Calculated properties

K3Bi2ScS6 (P-3m1) was studied in r²SCAN+rVV10, where its theoretical density equals 4.21 g/cm3, its energy above the convex hull of competing phases equals 20 meV atom⁻¹ and its crystal binding energy relative to isolated atoms equals 3.84 eV atom⁻¹.
Measurements on LiInSe2 (Pna21) find a density of 4.47 g/cm³ (orthorhombic). orthorhombic LiInSe2 was studied in r²SCAN+rVV10, where its theoretical density equals 4.48 g/cm3, its energy above the convex hull of competing phases equals -54 meV atom⁻¹ and its crystal binding energy relative to isolated atoms equals 3.44 eV atom⁻¹.
Within HSE06+D3, RaGeAs2 (C2/c, No. 15) is found to have a calculated smallest direct band-gap energy Eg,dir of 1.28 eV, a calculated band gap including spin-orbit coupling of 1.16 eV, a theoretical density of 6.63 g/cm3 and an energy above the convex hull of competing phases of 15 meV atom⁻¹.
Within r2SCAN, CuFe4AlS8 (R3m) (remark: the magnetic order is undecided) is found to have a net magnetization of 0.00 Bohr magnetons per atom.
Within r²SCAN+rVV10, the CsGa5Sb6 (001) surface (P42/nnm, No. 134) (remark: may be polar) is found to have a γ_surf of 0.70 J m-2.
Within the bands' velocities (r²SCAN, with PBEsol's spin-orbit correction), HfSi2 (Fddd) (spin-orbit: if heavy) is found to have a Drude plasma energy at the r2SCAN level, with any correction for the spin-orbit interaction of 5.83 eV.
Within r²SCAN+rVV10, In3SnO6 (Ia-3, No. 206) is found to have a width of the transparency window above the lowest plasmon of 3.03 eV, a width of the photon-energy interval showing hyperbolic behaviour of 0.00 eV, a C* value in CIELAB colour space of 25, a CIE L* of 14, an a* value of 15 and a b* color value (+ yellow, − blue) of -20.
As measured, CaO (Fm-3m) has a mean surface energy of 1.31 J/m² (296 K, total surface energy, heat of solution). The (10-10) surface of CaO (P63/mmc) was studied in r2SCAN, where its γ_surf equals 1.07 J m-2.
Zr5Ge3 (P63/mcm, No. 193) was studied in r2SCAN, where its rigidity modulus equals 80 GPa and its Young's modulus (Y) equals 198 GPa.
ordered Hf0.5Zr0.5Se (P-6m2, No. 187) was studied in r²SCAN+rVV10, where its incompressibility equals 135 GPa.
Sc3Zr3TaN8 (R-3m, No. 166) was studied in r2SCAN, where its average volume per atom equals 12.2 Å3/atom.
Within HSE06, ScSbSe2S (I4/m) (carriers: electrons) is found to have a min[E_CB2(k) − E_CB1(k)] for k near the CBM (HSE06, up to 5 eV) of 0.04 eV and a limited conduction-band DOS effective mass from HSE06 of 0.92 m0.
Ba2NiTiO5 (P4/mmm, No. 123) was studied in r²SCAN+rVV10, where its calculated VBM–CBM gap equals 1.11 eV.
Within r2SCAN, the FeIrSb5Te (101) surface (C2/m, No. 12) (spin polarization neglected) (remark: may be polar) is found to have a γ_surf of 0.99 J m-2.
Within r2SCAN, Li2Zr3N4 (R-3m, No. 166) is found to have an incompressibility of 217 GPa.
TiSnF6 (P1) was studied in r²SCAN, harmonic, where its lowest zone-center optical phonon frequency from r2SCAN (imaginary modes shown as negative) equals 29 cm-1, its ω_max(Γ) (r2SCAN, no LO-TO splitting) equals 694 cm-1, its softest cell-doubling zone-boundary phonon in r2SCAN (imaginary frequencies given as negative) equals 18 cm-1, its largest-magnitude imaginary frequency in the r2SCAN phonon spectrum (shown as negative, 0 if none) equals 0 cm-1, its maximum phonon energy ħω_max (r²SCAN) equals 722 cm-1 and its avg. phonon freq. (DFT, r2SCAN) equals 263 cm-1.